Ru in P6_3/mmc, brittle cleavage along a (0001) sheet of P solutes occupying Ru lattice sites, phosphorus sheet concentration 3.95/nm², equivalent to 1 in every 4 primitive planar cells, neutral supercell, split at an interlayer distance of 2.13 Å by RPBE on rescaled r²SCAN geometries (remark: not checked against measurements) → change in work of separation per P solute atom vs. the undoped crystal, without surface relaxation -1.68 eV, ideal cleavage strength (rigid separation, estimated at the opening where the r2SCAN stress peaks) 29.0 GPa, relative change in maximum cleavage stress with respect to the pristine crystal, estimated at the separation where the r²SCAN traction peaks -17.1 %